Computed values

DFT-r2SCAN predicts that the (20-21) surface of TiP (P63/mmc) has a surface energy per unit area of 1.5 J/m^2.